* BN (F-43m), F at an interstitial site, charge -1, defect conc. 1E20 cm-3, w/o free-carrier scattering: r²SCAN + T-matrix and Boltzmann transport (remark: this method missed its lab check on dopants that give free carriers; the defect's scattering is probably a little low) lattice thermal conductivity (T = 300 K, boundary mean free path Λb = 20 nm) 50.0 W/m-K, lattice thermal conductivity (T = 300 K, boundary mean free path Λb = 100 nm) 110 W/m-K, lattice thermal conductivity (T = 300 K, boundary mean free path Λb = 1000 nm) 196 W/m-K
* gaseous GeH⁻, triplet, anion of: germylidyne radical: PBE0-D3(BJ)//ωB97X-D3(BJ) (remark: the singlet is spin-contaminated, so the true gap is probably about twice this) triplet-to-singlet electronic energy change 0.24 eV
* reaction H3PO4 + Sn(OH)3(OIn(OH)2(H2O)) → Sn(OH)3(OP(O)(OH)2) + In(OH)3(H2O) in aqueous solution, in pure water, 1 M undissociated molecules, continuum solvation only: DLPNO-CCSD(T)/CBS//B3LYP-D4 plus ωB97M-V/SMD solvation (remark: checked against only a few measurements) ΔrG(25 °C) -2.0 kJ mol⁻¹
* β-ZrF4(-111), reaction ZrCl4* → Zr vacancy + ZrCl4(g) at a top Zr atom (originally bonded to 6 F), 1.80 nm² cell: ωB97M-V//r²SCAN+rVV10 (remark: not checked against measurements; a state may be metastable) desorption energy (E_des) of the etch product 1.61 eV
* the gas-phase dissociative electron attachment e⁻ + SiCl2(OSiH3) → SiCl2 + SiH3O⁻: r²SCAN-D4//ωB97X-D3(BJ) (remark: not checked against measurements) thermochemical onset at 0 K 0.81 eV
* non-crystalline In-Ga oxide of metal composition In:Ga = 1:2, O atom (bonded to 1 In and 2 Ga; 2.48 Å from the defect) at interstitial H (charge -1; as H on metal; nearest metals Ga at 1.8 Å, In at 1.9 Å, In at 2.7 Å, Ga at 2.9 Å and Ga at 3.4 Å): LAK on r²SCAN geometries (remark: such values missed their lab check; a learned potential made the glass; usually not the lowest form at this charge) ¹⁷O quadrupolar coupling constant C_Q 3.72 MHz
* gas-phase reaction Ru(chd)(CO)2 + Si(OH)(NH2)3 → RuH(OSi(NH2)3)(chd)(CO)2, second reactant: a molecular model of a silanol on nitride; surface modeled: silicon nitride; chd: 1,3-cyclohexadiene: PW6B95-D3(BJ)//ωB97X-D3(BJ) (remark: not checked against measurements; part of the path wasn't followed, so the barrier may be higher) activation enthalpy ΔH‡ at 298 K for the singlet pathway from isolated reactants 89.1 kJ mol⁻¹
* amorphous HfO2 with 6.7 OH groups/nm², surface Hf atom (bonded to 6 O, and to O of the adsorbate; 3.2 Å below the adsorbate-free surface's top heavy atom) beside intact adsorbed iPrOH, surface coverage 0.84 nm⁻²: PBEsol ΔSCF on r²SCAN+rVV10 geometries (remark: its lab check passed, but had no case like this; one small patch, and a learned potential made the glass; its calibration, in a metal, may not carry over; less sure for a transition metal in a compound) Hf 4f7/2 BE (vs. E_vac of the adsorbate-free surface, one-point calibration to experiment) 20.44 eV
* corundum (Al2O3), La-on-Al substitution, charge +1, spin 1/2, about C1 symmetry, nucleus: Al with 6 O at 1.84 to 1.98 Å, 1.88 Å from the atom with the most spin: HSE06 aluminum-27 nuclear quadrupole coupling eQV_zz/h 1.44 MHz, η 0.75, net spin within the atom's Voronoi cell -0.005 electrons, s-projected spin magnetization within the atom's PAW sphere -0.001 electrons, p-projected spin magnetization within the atom's PAW sphere -0.003 electrons, integrated d spin density inside the atomic PAW sphere -0.001 electrons
* fluorinated wurtzite ZnO(10-10) with 11.9 F/nm², reaction Zn(PMe3)2* + 2 F* → Zn vacancy + ZnF2(PMe3)2(g) at a top Zn atom (originally bonded to 4 F and 1 O), 1.34 nm² slab cell: r²SCAN+rVV10 (remark: not checked against measurements; a state may be metastable; the surface is metastable, as it has a lower form) desorption energy (E_des) of the etch product 3.74 eV
* neutral complex [Mo(OH)4(H2O)2] in water, distorted octahedral, triplet: B3LYP-D4/C-PCM with no outer waters highest vibrational wavenumber in the harmonic approximation 3830 cm-1
* dissociation AlH(acac)* → AlH* + acac* on the Al/Rh-terminated RhAl(110) surface, acac: acetylacetonate: rev-vdW-DF2 (remark: this method puts whole depositions too far uphill) reaction energy at infinite separation of the adsorbed species 1.46 eV